DFT results

With r2SCAN+rVV10, we obtain for Al7 As3 S6 (Cmc21) a calculated density of 2.80 g cm⁻³ and an E_coh per atom of 4.35 eV per atom.

With r2SCAN+rVV10, we obtain for the (11-20) surface of MgCdTeSe (R3m) an IP of 5.66 eV.